[DFT-PBEsol] CoPt5 (Amm2, No. 38): volume per atom = 14.5 Å^3/atom
[DFT (LDA)] HfTa2C (Cmcm, No. 63) (remark: doubtful: it includes the strain energy of another functional's geometry): E_f = -0.32 eV per atom
[GAM] ordered Ga0.25Al0.75P (Pmm2, No. 25), ε_biax = -1.5% in the (100) plane: ε(0) = 10.0
[DFT (LDA)] Sr2SiO4 (I4/mmm, No. 139): elastic constant C13 = 96.62 GPa, elastic constant C33 = 289.1 GPa, elastic constant C44 = 80.60 GPa, νH = 0.247, polycrystalline longitudinal sound velocity = 7.151 km s⁻¹, polycrystalline shear wave velocity = 4.147 km s⁻¹
[DFT-PBEsol] Mg2Pb2P3As (C2, No. 5), keeping the Mg2Sn2P3As lattice: incompressibility = 63 GPa
[DFT (LDA)] moncheite (PtTe2): density of states within about 0.2 eV of the Fermi energy = 0.429 states/eV per atom, Fermi-surface average of vF = 5.671 10⁵ m/s
[vdW-DF2] ordered Sn0.5Ge0.5 (C2/m, No. 12), ε_biax = -0.8% in the (001) plane: density of states within about 0.2 eV of the Fermi energy = 0.036 states/eV per atom
[PET-OMat-S (machine-learned potential)] ordered Ta0.25Nb0.75N (Cm, No. 8): configurational energy (Pmm2 ordering taken as zero) = -0.101 meV/atom